Simulation summary

Task: estimate the r2SCAN+U result for Li4NiSi2O7 [Cc].
Answer: phonon mean free path at 50% cumulative lattice thermal conductivity at room temperature (BTE, r2SCAN+U) 32.9 nm and 4-phonon to total scattering rate ratio τ_4ph⁻¹/τ_tot⁻¹ for heat-carrying modes (phonon BTE, r2SCAN+U, 300 K) 4.9 %

Task: estimate the r2SCAN+U result for CuMg2V2O8 [P21/c].
Answer: phonon mean free path at 50% cumulative lattice thermal conductivity at room temperature (BTE, r2SCAN+U) 56.2 nm and 4-phonon to total scattering rate ratio τ_4ph⁻¹/τ_tot⁻¹ for heat-carrying modes (phonon BTE, r2SCAN+U, 300 K) 7.0 %

Task: estimate the r2SCAN+U result for Al3CrO6 [R3].
Answer: phonon mean free path at 50% cumulative lattice thermal conductivity at room temperature (BTE, r2SCAN+U) 69.2 nm and 4-phonon to total scattering rate ratio τ_4ph⁻¹/τ_tot⁻¹ for heat-carrying modes (phonon BTE, r2SCAN+U, 300 K) 2.3 %

Task: estimate the r2SCAN+U result for CrF3 [R-3c].
Answer: phonon mean free path at 50% cumulative lattice thermal conductivity at room temperature (BTE, r2SCAN+U) 34.5 nm and 4-phonon to total scattering rate ratio τ_4ph⁻¹/τ_tot⁻¹ for heat-carrying modes (phonon BTE, r2SCAN+U, 300 K) 6.2 %